Calculations on near-interfacial V_O in an amorphous ZrO2/Al2O3 bilayer, both layers amorphous (interface 1, depth 0.1 Å into a-Al2O3, CN(Al) = 2, CN(Zr) = 1) with TASK (remark: one site in one model; includes a wider rearrangement of the stack; not converged with the cell's size; a lower structure may be missing; the same calculation in HSE06 missed its lab check) yield an E(+2/0) − E_V, with E_V of amorphous ZrO2 of 3.66 eV.